First-principles data

α-SnO (P4/nmm, tetragonal), N$_{\mathrm{O}}$-H$_{\mathrm{i}}$ pair, charge 0, C1 but nearly Cs symmetry, local vibrational mode: the 4th highest of 4, mainly a stretch of Sn-N
functional: DFT-r2SCAN
remark: its lab check passed, but had no case like this; may lie within the host's longitudinal optical band
harmonic vibrational frequency: 546 1/cm
harmonic vibrational frequency with the defect's ¹⁴N replaced by ¹⁵N: 541 1/cm

(2×1)-reconstructed Si$_{0.5}$Ge$_{0.5}$(100) surface with each dimer atom capped by a single H, band of the symmetric C-H stretch of CH3 bonded to N (2 modes per cell) at the reacting site after the step Si-H* + Hf(NEtMe)4 → Si-Hf(NEtMe)3* + HNEtMe, 1.2 nm² surface cell
functional: rev-vdW-DF2
remark: one random arrangement of the alloy; the product may have lower forms
intensity-weighted band center in the harmonic approximation: 2852 1/cm

reaction [Ag(C$_{2}$H$_{8}$N$_{2}$)(H$_{2}$O)$_{2}$]⁺ ⇌ [Ag(C$_{2}$H$_{8}$N$_{2}$)(OH)] + H$_{2}$O + H⁺ in aqueous solution, ligand, in any protonation state: ethylenediamine
functional: ωB97M-V/C-PCM//B3LYP-D4 with no outer waters and a literature proton hydration energy
remark: the same calculation in ωB97M-V/SMD missed its lab check
ionisation constant pKa at 25 °C: 13.5

cubic NbC (Fm-3m, cubic), under [100] uniaxial tensile stress
functional: DFT-r2SCAN
volume strain ε$_{V}$ in tension at ε = 1%: 0.7 %
volume strain ε$_{V}$ in tension at ε = 2.5%: 1.7 %
volume strain ε$_{V}$ in tension at ε = 5%: 3.5 %

α-Al$_{2}$O$_{3}$ (R-3c, rhombohedral), As$_{\mathrm{Al}}$ center, overall spin moment 1 μB when the defect charge is -3, 0 μB when it is -4, metastable arrangement when it is -3
functional: DFT-HSE06
remark: one charge is never the lowest (negative U); an unsure charge correction; such values missed their lab check
Franck–Condon relaxation energy in charge state -3 after a vertical transition from charge state -4: 1.61 eV
electron–phonon coupling strength (Huang–Rhys factor) in charge state -3, from the geometry of charge state -4: 53
effective phonon energy ħΩ in charge state -3, along the -3/-4 configuration coordinate: 25 meV
Franck–Condon relaxation energy in charge state -4 after a vertical transition from charge state -3: 1.87 eV
electron–phonon coupling strength (Huang–Rhys factor) in charge state -4, from the geometry of charge state -3: 46
effective phonon energy ħΩ in charge state -4, along the -3/-4 configuration coordinate: 35 meV

amorphous Ga-Zn oxide (Ga:Zn = 5:1), 15 O atoms (those within 4 Å of the defect) at an O vacancy holding one H (charge -1; as H on metal; the missing O was bonded to 3 Ga; nearest metals Ga at 1.6 Å, Ga at 1.7 Å, Ga at 2.2 Å, Ga at 3.2 Å and Ga at 3.3 Å)
functional: DFT-r2SCAN
remark: not checked against measurements; a learned potential made the glass; metals trap two of the electrons; without the cell's charged background, about 0.2 eV higher per unit of positive charge
average initial-state O 1s core-level binding energy shift relative to the same atoms in the defect-free structure: -0.07 eV

hydroxylated monoclinic ZrO2(-111), with 4.5 bridging OH per nm², surface O atom (bonded to Zr, and to Zr of the adsorbate; 0.6 Å above the adsorbate-free surface's top heavy atom) beside the adsorbed product of the step (O)2Zr(NEtMe)2* + H2O → (O)2Zr(NEtMe)(OH)* + HNEtMe (earlier: Zr(NEtMe)4 binds at O-H and loses NEtMe as HNEtMe, then the grafted group loses NEtMe as HNEtMe to another O-H), coverage 0.75 per nm²
functional: r²SCAN ΔSCF on r²SCAN+rVV10 geometries
remark: its lab check passed, but had no case like this; the product may have lower forms
O 1s BE (vs. E$_{vac}$ of the adsorbate-free surface, one-point calibration to experiment): 533.77 eV
binding energy offset of the oxygen 1s photoemission peak from the substrate's own peak: -0.89 eV
initial-state contribution to the O 1s core-level shift relative to the substrate peak: -0.93 eV
final-state contribution to the O 1s core-level shift relative to the substrate peak: 0.04 eV

unsupported w-ZnO(0001) film (P6_3mc, 10 cation layers), 2×2 periodicity, ion pairs adsorbed at 2 per 36 Å², OH⁻ on the positive side and H⁺ on the negative side
functional: r²SCAN+rVV10
remark: not checked against measurements
tensile surface stress along the 6.46 Å in-plane lattice vector (compression negative): 1.35 N/m
surface stress ⊥ 6.46 Å cell edge (+ tensile, − compressive): 1.21 N/m
shear surface stress along the 6.46 Å cell edge (absolute value): 0.02 N/m

gaseous VO(OEt)3, name: triethoxooxovanadium
functional: ωB97M-V//ωB97X-D3(BJ)
weight of O-centered 2p orbitals in the vertical-ionization hole orbital: 79 %
weight of C-centered 2p orbitals in the vertical-ionization hole orbital: 13 %
weight of H-centered 1s orbitals in the vertical-ionization hole orbital: 6 %
root-mean-square (RMS) radius of the orbital from which the electron is removed in vertical ionization: 2.3 Å

HfZrO$_{4}$ (P-1, triclinic), Au$_{\mathrm{i}}$ center, atomically ordered alloy
functional: DD-RSH-CAM
distance between Au and its nearest neighbor O in the +3 charge state: 1.95 Å
distance between Au and its nearest neighbor O in the +1 charge state: 2.06 Å
distance between Au and its nearest neighbor O in the -1 charge state: 2.19 Å

Na-doped tetragonal (P42/nmc) Hf$_{0.5}$Zr$_{0.5}$O$_{2}$ with Na on 6.25% of cation sites and compensating vacancies on 4.69% of O sites, cell and ions relaxed to zero stress, single Hf$_{15}$Zr$_{15}$Na$_{2}$O$_{61}$ SQS cell
functional: DFT-HSE06
remark: not checked against measurements; the tetragonal cell is distorted, and is tetragonal only on average
one third of the trace of the optical dielectric tensor: 4.42

the reaction IrO(chd)* → Ir(chd)* + O* on Ir(211), chd: 1,3-cyclohexadiene
functional: harmonic transition-state theory on optB88-vdW//rev-vdW-DF2
remark: the same calculation in rev-vdW-DF2 missed its lab check on barriers; an adsorbate's ring lies on the surface, and has nearly left its metal; the saddle has no imaginary mode on a rigid slab
base-10 logarithm of the forward reaction rate constant in s⁻¹ at 200 °C: 9.4
base-10 logarithm of the forward reaction rate constant in s⁻¹ at 300 °C: 10.0
base-10 logarithm of the forward reaction rate constant in s⁻¹ at 400 °C: 10.4

Hf-doped Zn$_{2}$SnO$_{4}$ (P$_{4122}$) with 3.12% of the Zn sites substituted (7.7×10²⁰ cm⁻³), charge-neutral periodic doping, site bonded to 6 oxygen atoms, cell fixed to the undoped r2SCAN lattice, no spin-orbit interaction
functional: TASK on r²SCAN geometries
remark: not checked against measurements
cell volume times rms matrix element of the dopant potential between conduction states separated by 0.63 Å⁻¹ and lying 1.11 eV from the band edge: 72 eV Å³

GaN, Zn$_{\mathrm{Ga}}$-Zn$_{\mathrm{Ga}}$ pair, charge 0, spin 1, about Cs symmetry, nucleus: Ga with 4 N at 1.93 to 1.94 Å, 1.93 Å from the atom with the most spin
functional: DFT-HSE06
remark: probably depends on the cell's size; the isotropic part lacks core polarization
smallest-magnitude principal value of the ⁶⁹Ga hyperfine tensor: -62.5 MHz
⁶⁹Ga principal hyperfine coupling constant (second largest in magnitude): -65.3 MHz
principal value of A(⁶⁹Ga) with the greatest magnitude: -67.1 MHz

C-type Y$_{2}$O$_{3}$, Cu$_{\mathrm{Y}}$ center, yttrium site having 6 oxygen neighbours, mean distance 2.28 Å, excess of spin-up over spin-down worth 2 μB at charge 0 and 1 μB at charge -1, charge -1 relaxed to a metastable form
functional: DFT-HSE06
remark: such values missed their lab check
Franck–Condon relaxation energy in charge state 0 after a vertical transition from charge state -1: 1.10 eV
electron–phonon coupling strength (Huang–Rhys factor) in charge state 0, from the geometry of charge state -1: 29
effective phonon energy ħΩ in charge state 0, along the 0/-1 configuration coordinate: 32 meV
Franck–Condon relaxation energy in charge state -1 after a vertical transition from charge state 0: 1.21 eV
electron–phonon coupling strength (Huang–Rhys factor) in charge state -1, from the geometry of charge state 0: 38
effective phonon energy ħΩ in charge state -1, along the 0/-1 configuration coordinate: 27 meV

TS3 of OH⁻ attack on the Si-Si bond of the silicon cluster model Si(OH)$_{3}$-SiH(SiH$_{3}$)$_{2}$ in aqueous solution, 3 further explicit waters, etchant at 1 mol/L, associative path; at this point: H transfer
functional: ωB97M-V/SMD//B3LYP-D4
IAO atomic charge at the Si centre: 1.90 e
leaving-silicon IAO charge: -0.19 e

2H-MoSe$_{2}$ (P63/mmc) substitutionally doped with phosphorus to 3.2×10²⁰ cm⁻³ (1% of the selenium sites), neutral dopants periodically arranged in the layered bulk, cell fixed to the undoped r2SCAN+rVV10 one, spin-orbit interaction omitted
functional: TASK on r²SCAN+rVV10 geometries
remark: the same calculation in HSE06 missed its lab check
calculated bandgap shift of the undoped host with the same number of holes and a uniform compensating background: 0.003 eV
optical effective mass m*$_{opt}$ of the dopant-free host with as many holes and a uniform neutralizing background: 0.911 m_0
unscreened plasmon energy of the undoped host at matched hole density in a homogeneous neutralizing background: 0.699 eV

the reactant complex of the gas-phase protolysis MoCp2Cl2 + CH3OH → Mo(CH3O)CpCl2 + CpH, singlet
functional: PW6B95-D3(BJ)//ωB97X-D3(BJ)
remark: not checked against measurements
enthalpy relative to the separated reactants at 298 K: -39.9 kJ/mol

encounter complex of the gas-phase O transfer Ru(CO)$_{3}$ + N$_{2}$O → RuO(CO)$_{3}$ + N$_{2}$, in the singlet electronic state
functional: r²SCAN-D4//ωB97X-D3(BJ)
remark: not checked against measurements
enthalpy relative to the separated reactants at 298 K: -94.5 kJ/mol

Ga-Zn-O in the amorphous phase (Ga:Zn at. ratio 2:1), O atom (of a hydroxyl; neighbours Ga at 1.88 Å (which has 5 O), Zn at 2.01 Å (5 O); H at 0.972 Å; 0.97 Å from the defect) at interstitial H (charge -1; as a hydroxyl; nearest metals Ga at 2.4 Å, Zn at 2.5 Å, Zn at 2.7 Å, Ga at 3.2 Å and Ga at 3.2 Å)
functional: LAK on r²SCAN geometries
remark: such values missed their lab check; a learned potential made the glass; metals trap two of the electrons; the sign means little, as η is near 1
nuclear quadrupole coupling constant C_Q of ¹⁷O: -6.26 MHz
η$_{Q}$: 0.81

cleavage of TaCl$_{5}$* into TaCl$_{4}$* + Cl* on a TaSi$_{2}$(10-12) slab terminated by Si and pre-covered by 6.5 CH$_{3}$ per nm², supercell area of 1.53 nm²
functional: RPBE//rev-vdW-DF2
remark: the surface itself rearranges; the layer rearranges into a higher form than its reference, and a lower one may exist; getting through the layer probably has a higher barrier; no saddle, and the path may rise further
peak energy of the proposed reaction pathway with respect to the gaseous reactant: 3.06 eV

Ga-Zn-O in the amorphous phase (Ga:Zn at. ratio 1:2), O atom (bonded to 4 Zn; to 1 Ga and 3 Zn without the defect; 2.68 Å from the defect) at an O vacancy (charge +2; the missing O was bonded to 1 Ga and 2 Zn; nearest metals Zn at 1.7 Å, Ga at 2.6 Å, Zn at 3.1 Å, Zn at 3.2 Å and Ga at 3.3 Å)
functional: DFT-r2SCAN
remark: not checked against measurements; a learned potential made the glass; without the cell's charged background, about 0.2 eV higher per unit of positive charge; with the core hole its sign may differ
O 1s binding energy shift without final-state effects, relative to the O average in the defect-free film: -0.73 eV
initial-state O 1s core-level binding energy shift relative to the same atom in the defect-free structure: -0.38 eV

antiferrodistortive SrTiO$_{3}$, Rh$_{\mathrm{Ti}}$ center, net magnetization 3 μB (q = +2), 2 μB (q = +1)
functional: DFT-r2SCAN
remark: depends on the cell's size; may include a distortion of the host itself; such energies were too low in their lab check
vertical emission energy for radiative capture of an electron by the defect in charge state +2: 1.33 eV
vertical valence-band-to-defect transition energy, initial charge +2: 0.97 eV

AlN, B$_{\mathrm{Al}}$-H$_{\mathrm{i}}$ pair, charge 0, spin 1/2, about Cs symmetry, nucleus: H with 1 N at 1.02 Å, part of the defect, 1.88 Å from the atom with the most spin
functional: PBEsol on HSE06 geometries
remark: this charge is never the stable one
isotropic hyperfine constant a of the ¹H nucleus: 4.60 MHz
axial component b of the ¹H hyperfine tensor (with A∥ = a + 2b): 7.07 MHz
Voronoi atomic spin population ρ: 0.028 electrons

the aqueous cleavage of the W-N bond of WO2(OH)-NHWO2OH (a cluster model of the oxidised surface of a nitride of W) by HF, 3 further explicit waters, etchant at 1 mol/L, a path on which the metal first binds the new group
functional: ωB97M-V/C-PCM//B3LYP-D4
remark: this method missed its lab check; includes the metal's uptake of water; the metal may hold too few waters; forms with a further bridge, which can be much lower, were left out
free energy of the pre-reaction complex with respect to the isolated reactants at 25 °C: -49.5 kJ/mol
free energy of the W–F bond-forming transition state TS1 relative to the isolated reactants at 25 °C: -54.7 kJ/mol
Gibbs energy with respect to the infinitely separated reactants of the intermediate with the bond intact and a new group other than water coordinated to the metal at 25 °C: -58.3 kJ/mol
relative free energy of the product complex (PC) at 25 °C, with the sum of the isolated reactants set to zero: -146.2 kJ/mol

Y,Si-codoped t-ZrO$_{2}$ (P42/nmc) with 12.5% Y and 6.25% Si on the cation sublattice and 3.12% of O sites vacant for charge compensation, cell and ions relaxed to zero stress, single Zr$_{26}$Y$_{4}$Si$_{2}$O$_{62}$ SQS cell
functional: DFT (LDA)
remark: the same calculation in r2SCAN+rVV10 missed its lab check; the tetragonal cell is distorted, and is tetragonal only on average
orientationally averaged static dielectric constant, clamped cell: 29.4
smallest principal component of the clamped static dielectric tensor: 26.0
intermediate principal static dielectric constant (strain-clamped): 28.9
largest principal static dielectric constant at fixed strain: 33.5

H_i in a-Sn-Zn-O (Sn:Zn = 1:1), averaged over sites
functional: HISS
remark: a learned potential made the glass; not checked against measurements; only 5 of 18 sites gave a value; in r2SCAN it would probably ionise first at most sites; a larger cell would probably lower r2SCAN's barrier at some sites
ΔE‡ of the lowest-barrier hop from H on metal to hydroxyl, defect charge -1: 0.93 eV

aqueous Si-Si bond cleavage of SiH-Si by HF$_{2}$⁻ plus NH$_{4}$⁺, ten-atom silicon cage capped with H, corner site, as on the (111) face (cluster model), 3 additional explicit water molecules, 1 M preassociated etchant, associative pathway
functional: r²SCAN-D4/SMD//B3LYP-D4
remark: this method missed its lab check; the change with temperature is unreliable; rough, as its top isn't a saddle
log10(k$_{Eyring}$/s⁻¹) per bond at 80 °C with 1 mol/L pre-associated etchant: -6.6

near-interface Ge dangling bond (back bonds: 2 Ge, 1 O) in HfO$_{2}$ on Ge(001), 0.4 Å into the Ge from interface 2, the lower (001) face of Ge against HfO2, total charge 0, reaction: Ge-H → bare Ge + H on a nearby anion
functional: DFT-r2SCAN
remark: one path at one site in one model; not checked against measurements
forward energy barrier: 0.19 eV
reverse reaction barrier: 0.99 eV
reaction energy: -0.80 eV

substitutional P on the Si site with added H near the Si$_{4}$O$_{5}$N$_{2}$/Si(001) interface, at a depth of 7.7 Å in the Si from interface 1
functional: HISS
remark: one site in one model; its depth differs with its charge; the same calculation in HSE06 missed its lab check
Fermi energy relative to the Si VBM at which charge states +2 and 0 are equally stable: 0.48 eV

antipolar orthorhombic (Pbca) Hf0.5Zr0.5O2 with Mg on 6.25% of the cation sites and compensating vacancies on 3.12% of the O sites, clamped to the polar phase's (001) plane at +2% biaxial strain, in its own lowest orientation, one quasi-random Hf15Zr15Mg2O62 cell
functional: r²SCAN+rVV10
remark: not checked against measurements
shortest axis of the pseudocubic unit cell: 4.943 Å
intermediate pseudocubic lattice parameter: 5.146 Å
max(a$_{pc}$, b$_{pc}$, c$_{pc}$): 5.324 Å

α-cristobalite SiO2(101) with 4.9 NH2 per nm², etch step (*O)2SiF2 + HF(g) → (*O)SiF3 + *OH (HF breaking the Si-O back bond; once the site has reacted with 1 HF), 1.63 nm² cell
functional: HSE06-D3(BJ)//r²SCAN+rVV10 with a CCSD(T) cluster correction
remark: not checked against measurements; the surface is metastable, as it has a lower form
reactant adsorption energy (negative if bound): -0.57 eV
energy of the product state with respect to the non-interacting reactants: -0.03 eV